First-principles data

InP in F-43m, periodically ordered alloy containing 1 Sn_In per 8 In lattice sites, neutral In7SnP8 cell of symmetry F-43m, in tension along [111], other stresses relaxed by r²SCAN (remark: on a k-mesh that may miss the band edges) => calculated Eg at a tensile strain of 12.5% (highest filled to lowest empty state, 0 if the impurity supplies carriers) 0.00 eV, calculated Eg at a tensile strain of 15% (highest filled to lowest empty state, 0 if the impurity supplies carriers) 0.00 eV, calculated Eg at a tensile strain of 17.5% (highest filled to lowest empty state, 0 if the impurity supplies carriers) 0.00 eV, calculated Eg at a tensile strain of 18.8% (highest filled to lowest empty state, 0 if the impurity supplies carriers) 0.00 eV, calculated Eg at a tensile strain of 20% (highest filled to lowest empty state, 0 if the impurity supplies carriers) 0.00 eV